Simulation summary

When AgGaS2 (I-42d) is measured, the formation enthalpy is -302.8 kJ/mol, or -0.7846 eV/atom (298 K, EMF). trigonal AgGaS₂ (silver gallium sulfide) [P3m1] was studied in PET-MAD-S 1.6 (machine-learned potential), where its energy of formation equals -0.5 eV/atom.

cubic intermetallic Ca₄Au [Pm3̄m] was studied in SCAN (remark: doubtful: it includes the strain energy of another functional's geometry), where its energy of formation equals -0.4 eV/atom.

Measurements on LiNO2 (phase not stated) find a formation enthalpy of -372.4 kJ/mol (298 K). Within LAK, orthorhombic LiNO₂ [Amm2] is found to have an energy of formation of -0.9 eV/atom.

Within PBEsol+D3(BJ), trigonal InGa₅N₆ (indium gallium nitride) [P3m1] (remark: doubtful: it includes the strain energy of another functional's geometry) is found to have an energy of formation of -0.7 eV/atom.

Within r2SCAN, orthorhombic SbGaO₃ [Pcca] is found to have an energy of formation of -1.7 eV/atom.

tetragonal CuRbCs₄O₂Se [P4/mmm] was studied in r²SCAN+D4 (remark: doubtful: it includes the strain energy of another functional's geometry), where its energy of formation equals -1.2 eV/atom.

Within r2SCAN, HgZnSeTe [P3m1] is found to have an energy of formation of -0.4 eV/atom.

Within r²SCAN+rVV10, trigonal SnGe₇C₄ [P3m1] is found to have an energy of formation of 0.6 eV/atom.

rhombohedral ZnNaSeH [R3̄m] was studied in PET-OMat-S+D3(BJ) (machine-learned potential), where its energy of formation equals -0.6 eV/atom.

tetragonal CaLa₂SnN (calcium lanthanum tin nitride) [P4/mmm] was studied in PBEsol, where its energy of formation equals -1.1 eV/atom.

Within PET-OMat-S (machine-learned potential), tetragonal intermetallic TiCuAl₂ [I4̄m2] is found to have an energy of formation of -0.2 eV/atom.

Within PBEsol, Al3BP3N [Pmm2] is found to have an energy of formation of -0.4 eV/atom.

Within r2SCAN, Zr3TiNb2N6 [C2/m] is found to have an energy of formation of -1.6 eV/atom.

Within r²SCAN+D3(BJ), trigonal Sn₂TiS₅Se [P3m1] is found to have an energy of formation of -0.9 eV/atom.

Within BEEF-vdW, orthorhombic Al₂InBAs₄ [Amm2] is found to have an energy of formation of -0.1 eV/atom.

Within HSE06, La2PtCuZn4 [Amm2] is found to have an energy of formation of -0.6 eV/atom.

tetragonal intermetallic Mg₄RhAg [P4/mmm] was studied in LDA, where its energy of formation equals -0.3 eV/atom.

Within r2SCAN, rhombohedral Sn₃Ge₄S₃Se₄ [R3m] (remark: doubtful: it relaxed to a cell whose proportions differ from the given one's by over 8%) is found to have an energy of formation of -0.3 eV/atom.

TiV2Sn [Ama2] was studied in revTPSS (remark: doubtful: it includes the strain energy of another functional's geometry), where its energy of formation equals -0.2 eV/atom.

Within BEEF-vdW, monoclinic ZnPb₂O₂Br₂ [C2/m] is found to have an energy of formation of -1.3 eV/atom.

monoclinic HgCd₂MgSSe₃ [Pm] was studied in LAK, where its energy of formation equals -0.8 eV/atom.

Li2SrSe2 [P-3m1] was studied in r2SCAN, where its energy of formation equals -1.8 eV/atom.

orthorhombic intermetallic CoCuAl₂ [Imm2] was studied in MACE-MPA-0 (machine-learned potential) (remark: doubtful: it relaxed to a cell whose proportions differ from the given one's by over 8%), where its energy of formation equals -0.3 eV/atom.

Within r2SCAN, In3As2Sb [P3m1] is found to have an energy of formation of -0.3 eV/atom.